formula; case; method; remark; BDE at 0 K [eV]
vapor-phase elimination of atomic H from WH2Cl to give WHCl; -; PBE0-D3(BJ)//ωB97X-D3(BJ); not checked against measurements; 2.86
gas-phase dissociation Rh(Me-amd) → Rh + Me-amd; Me-amd: N,N'-dimethylacetamidinato; PBE0-D3(BJ)//ωB97X-D3(BJ); "not checked against measurements; a ground state's spin is unsure; an atom's spin-orbit lowering may be too small"; 2.74
gas-phase dissociation TaEtCl3 → TaEtCl2 + Cl; -; B2GP-PLYP-D3(BJ)//ωB97X-D3(BJ); "not checked against measurements; a ground state's spin is unsure"; 4.73
gas-phase dissociation 4-CF3C6H4NH2 → C6H6N (SMILES Nc1cc[c]cc1) + CF3; parent molecule: 4-(trifluoromethyl)aniline; B2GP-PLYP-D3(BJ)//ωB97X-D3(BJ); not checked against measurements; 4.82
the gas-phase dissociation InEt(hmds) → InEt + hmds; hmds: bis(trimethylsilyl)amido; r²SCAN-D4//ωB97X-D3(BJ); not checked against measurements; 2.12
gas-phase dissociation SiF2(NEtMe) → SiF2 + NEtMe; -; CCSD(T)//ωB97X-D3(BJ); not checked against measurements; 2.03
the gas-phase dissociation InBrI → InI + Br; -; CCSD(T)//ωB97X-D3(BJ); not checked against measurements; 1.47
gas-phase dissociation C6HF5 → C6HF4 (SMILES Fc1[c]cc(F)c(F)c1F) + F; parent molecule: pentafluorobenzene; PBE0-D3(BJ)//ωB97X-D3(BJ); not checked against measurements; 5.23
the gas-phase dissociation IrCp(PH3) → IrCp + PH3; -; ωB97M-V//ωB97X-D3(BJ); not checked against measurements; 2.29
vapor-phase elimination of atomic S from WSF3 to give WF3; -; B2GP-PLYP-D3(BJ)//ωB97X-D3(BJ); "not checked against measurements; a ground state's spin is unsure"; 5.12
vapor-phase elimination of atomic O from HCOOH to give HOCH; parent molecule: formic acid; ωB97M-V//ωB97X-D3(BJ); not checked against measurements; 7.51
gas-phase dissociation GeMe2(NH2) → GeMe(NH2) + CH3; -; CCSD(T)//ωB97X-D3(BJ); not checked against measurements; 1.46